Task: estimate the rev-vdW-DF2//r²SCAN+rVV10 result for the reaction Si-H* + Sn(iPr)(NMe2)3 → Si-Sn(iPr)(NMe2)2* + HNMe2 (ligand exchange on a hydrogen-ended surface) on H-saturated Si(100)-2×1 (two H per dimer, one on each Si) (computational cell spanning 1.18 nm^2) (remark: not checked against measurements; includes a rearrangement after desorption).
Answer: desorption energy of the gaseous byproduct -0.27 eV

Q: What does DFT-PBEsol give for a C-on-Te substitution in zinc-blende ZnTe (charge state -2)?
A: The d(C–Zn) for the 4 closest Zn atoms is 1.97 Å and the C–Zn stretching force constant for the 4 nearest Zn neighbors is 8.7 eV/Å².

Task: estimate the ωB97M-V/SMD//B3LYP-D4 result for the wet-etch step in which HF and H3O⁺ in water jointly break the Si-N bond of the SiCN cluster model SiF3-NHCH3 (microsolvated by 3 additional H2O, c(preassociated etchant) = 1 mol/L, competing associative path, not the lowest path found) (remark: this method missed its lab check; ωB97M-V's Si-N barriers are far below those from measured etch rates).
Answer: Gibbs free energy of activation ΔG‡ at 25 °C for the greatest climb from the reactants or any previously reached minimum 72.6 kJ mol⁻¹

Q: What does PBE0-D3(BJ)/SMD//B3LYP-D4 with 12 explicit outer waters give for the aqueous equilibrium [Ti(PO4)(OH)3(H2O)]²⁻ + H3PO4 ⇌ [Ti(HPO4)2(OH)2(H2O)]²⁻ + H2O (ligand, in any protonation state: phosphate) (remark: not checked against measurements, and ωB97M-V/SMD's mean absolute error on binding constants is 2.5 log units)?
A: The logarithm of the equilibrium constant (log_10 K) at 25 °C is 5.3.

Q: What does r²SCAN+rVV10 give for polar orthorhombic (Pca21) HfO2 with Y on 12.5% of the cation sites and compensating vacancies on 3.12% of the O sites (epitaxially strained to the (111) plane of the polar phase at +2% biaxial strain, in its own lowest-energy orientation, single Hf28Y4O62 SQS) (remark: not checked against measurements)?
A: The total energy difference with respect to the Pca2_1 ferroelectric film is 0.0 meV per formula unit.

Task: estimate the rev-vdW-DF2 result for N2H4* dissociation to NH2NH* + H* on Cl/Mo(110) with 5.3 Cl atoms/nm² (periodic surface cell of 1.12 square nanometres) (remark: the layer rearranges into a higher form than its reference, and a lower one may exist).
Answer: N-H bond length in the transition state (breaking bond) 1.42 Å, imaginary frequency of the transition state (magnitude, rigid slab) 1321 cm-1, transition-state net Bader charge of the adsorbate -0.33 e and zero-point vibrational energy correction to the forward reaction barrier -0.22 eV

Task: estimate the r²SCAN + one-dimensional multiphonon theory with HSE06 coupling result for a Mn-on-Si substitution in 3C-SiC (spin magnetic moments of 3 and 4 μB in charge states 0 and -1, respectively) (remark: from an extrapolated curve; other routes probably dominate; such values missed their lab check badly, and real capture can be far faster).
Answer: hole trapping cross-section at 300 K, direct multiphonon mechanism, trap charge -1 before capture 1.5e-20 cm²

Task: estimate the RPBE//r²SCAN+rVV10 result for the etch step (*N)2(*NH)Si(OH) + H2O(g) → (*N)(*NH)Si(OH)2 + *NH (H2O breaking the Si-N back bond (to *N), with a neighbouring group of the surface as the proton's relay) on β-Si3N4(0001) with surface group densities of 6.0 nm⁻² for OH and 6.0 nm⁻² for NH (lateral cell size: 1.50 nm²) (remark: not checked against measurements; the surface is metastable, as it has a lower form).
Answer: ΔE_ads prior to reaction (< 0 when bound) -0.23 eV, E(product) − E(separated reactants) 1.52 eV and relative energy of the product at the best site found (separated reactants as zero) 0.43 eV

Task: estimate the harmonic transition-state theory on rev-vdW-DF2 result for the dissociation of adsorbed Ru(CH2CHCHCH2)(CO)3 into adsorbed Ru(CH2CHCHCH)(CO)3 and H on CH2CHCHCH2-precovered Ru(0001) (1.9 CH2CHCHCH2 per nm²) (periodic surface cell of 1.59 square nanometres) (remark: this method missed its lab check on clean surfaces' barriers; may be too fast, as any rise to the separated fragments isn't counted).
Answer: log10 of the reactive sticking coefficient at 300 °C, neglecting site blocking by the layer 0.0

Q: What does transition-state theory on r²SCAN+rVV10 with PBEsol's prefactor give for a single antimony atom on the (211) face of tungsten (remark: this method missed its lab check on barriers; the program warned about an electronic state; the slab's magnetism may be an artefact)?
A: The single-path hopping rate in the most favorable direction at 25 °C is 44000 s⁻¹, the single-path hopping rate in the most favorable direction at 100 °C is 1.4e+06 s⁻¹, the single-path hopping rate in the most favorable direction at 250 °C is 7.7e+07 s⁻¹ and the single-path hopping rate in the most favorable direction at 400 °C is 7.1e+08 s⁻¹.

Q: What does PBEsol ΔSCF on r²SCAN+rVV10 geometries give for a C atom (bonded to 3 H and Si; one of 3 alike) of intact adsorbed SiMe3(NMe2) on bare Pt(111) (coverage 0.94 per nm²) (remark: its lab check passed, but had no case like this)?
A: The C 1s core-level binding energy relative to EF (calibrated against one experimental peak) is 283.60 eV.

Task: estimate the r²SCAN+rVV10 on rev-vdW-DF2 geometries result for an ordered monolayer of the phosphonic acid C6H6F9O3P (R-PO(OH)2 → RPO3H* + ½ H2, R = 1H,1H,2H,2H-perfluorohexyl) on clean Cu(100) (2.25 × 10¹⁴ molecules/cm², 1 per cell) (remark: not checked against measurements).
Answer: per-molecule reaction energy ΔEr (from the uncoated surface and gaseous reactant, ΔEr < 0 favorable) -2.28 eV and φ (uncoated substrate) 4.65 eV

Q: What does r²SCAN+rVV10 give for OH adsorbed on GaAs(110), with one OH on each top Ga and one H on each top As (molecularly adsorbed at 0.74 per nm²) (remark: the surface is metastable, as it has a lower form; at best metastable, as a reacted form is lower in r2SCAN+rVV10; a bond of the surface opens)?
A: The E_def,surf is 1.36 eV, the adsorbate preparation energy is 0.00 eV, the adsorbate-surface interaction energy E_int at the adsorbed geometry is -3.17 eV, the dispersion component of the adsorption energy from the nonlocal correlation functional is -0.12 eV, the ΔZPE_ads is 0.15 eV and the highest harmonic vibrational frequency of the adsorbate is 3380 cm-1.

Task: estimate the HSE06 on r²SCAN+rVV10 geometries result for layered hexagonal GaN alloyed with Mg and Sn (16.7% and 16.7% of the cation sublattice, respectively), flat layers imposed (0 GPa, Ga32Mg8Sn8N48 quasirandom supercell, single configuration) (remark: this method missed its lab check).
Answer: calculated VBM–CBM gap (counting any defect levels) 1.74 eV

Task: estimate the RPBE on r²SCAN geometries result for a Na-on-Ni substitution in Ni3Si (space group Pm-3m) (chemical potentials bounded by the elemental phases or spontaneous vacancy formation, competing compounds not considered) (remark: not checked against measurements).
Answer: solution energy of Na under Ni-rich conditions, relative to bulk Na 2.96 eV and solution energy of Na under Si-rich conditions, relative to bulk Na 2.39 eV

Q: What does optB88-vdW//rev-vdW-DF2 give for the dissociation step *CHCCH(CH)O → *CHCHO + *CHC on the (100) facet of Ir (remark: not checked against measurements)?
A: The energy change of the surface reaction, each species adsorbed on its own is -0.74 eV.

Task: estimate the optB88-vdW//rev-vdW-DF2 result for Ni(CH2CHCH2)Cp adsorbed on Al/Ni-terminated NiAl(110) precovered with 3.0 (Cp) per nm² (periodic surface cell of 1.64 square nanometres) (remark: the same calculation in rev-vdW-DF2 missed its lab check on clean surfaces).
Answer: E_f vs. gas-phase Ni(CH2CHCH2)Cp -0.72 eV

Q: What does DD-r²SCAN give for the complex formed by a Mg-on-Hf substitution and a Nb-on-Hf substitution in m-HfO2 (most favourable atomic arrangement for each defect charge) (remark: the pair may not be bound; the supercell may bias an open shell's anisotropy; not checked against measurements)?
A: The lowest of the three principal elastic dipole components, charge -3, Fermi level pinned to the VBM (positive = lattice dilation) is -0.1 eV, the middle principal elastic dipole moment at charge -3, Fermi level at VBM (sign convention: positive expands the crystal) is 4.7 eV and the maximum principal elastic dipole, charge -3, EF − E_VBM = 0 (positive for expansion) is 15.9 eV.

Task: estimate the DFT-r2SCAN result for CuPd (space group Pm-3m) (sheared along [1-11] on (110), cell otherwise free to relax) (remark: past the first instability in r2SCAN).
Answer: lowest Christoffel eigenvalue ρv² over all propagation directions at 7% shear strain 7.1 GPa and lowest Christoffel eigenvalue ρv² over all propagation directions at 8.8% shear strain 5.8 GPa

Task: estimate the DFT-HSE06 result for the complex formed by a S-on-N substitution and a B vacancy defect in c-BN (charge -1, spin 1/2, about C3v symmetry, nucleus: S with 3 B at 1.84 Å, part of the defect and with the most spin) (remark: the isotropic part lacks core polarization).
Answer: isotropic ³³S hyperfine constant 431 MHz and ³³S axial hyperfine coupling constant b (where A∥ = a + 2b) 34.8 MHz

Q: What does ωB97M-V/SMD//B3LYP-D4 give for the scission by aqueous HF2⁻ of the Ge–N bond in a GeF3-NH2 cluster modeling the oxidized surface of germanium nitride (3 additional explicit water molecules, 1 M etchant, associative mechanism) (remark: this method missed its lab check; no saddle was found, so a constrained structure stands in for it)?
A: The TS1 electronic energy relative to the free reactants (Ge-O bond forms) is -28.8 kJ mol⁻¹.

Q: What does DFT-r2SCAN give for the complex formed by Be on a lattice site and N on a lattice site in cubic diamond (C) (most favourable atomic arrangement for each defect charge)?
A: The relaxation volume ΔV_rel of the 0 charge state is 3.3 Å³, the minimum dE_f/dε over defect orientations for biaxial tensile strain in the (001) plane, charge state 0 is -211 meV/%, the maximum dE_f/dε over defect orientations for biaxial tensile strain in the (001) plane, charge state 0 is -142 meV/%, the lowest slope of formation energy vs. tensile strain among defect orientations, uniaxial stress along [110], charge 0 is -118 meV/% and the dE_f/dε for uniaxial stress ∥ [110] (ε > 0 in tension, q = 0, max. over orientations) is -48 meV/%.

Q: What does DD-PBE0 on HSE06 geometries give for the complex formed by a Hf-on-Al substitution and an O vacancy defect in sapphire (Al2O3) (charge -1, spin 1, about C1 symmetry, nucleus: Al with 5 O at 1.88 to 2.02 Å, 3.02 Å from the atom with the most spin) (remark: the ground state is unsure)?
A: The e²qQ/h of ²⁷Al is -5.66 MHz and the site spin magnetisation (Voronoi-cell integration) is 0.093 electrons.

Q: What does DFT-HSE06 give for a Pb-on-Zn substitution in ordered ZnSe0.25S0.75 (space group P-43m) (atomically ordered alloy)?
A: The most positive thermodynamically stable charge state is 2 e and the lowest thermodynamically stable charge state is 0.00 e.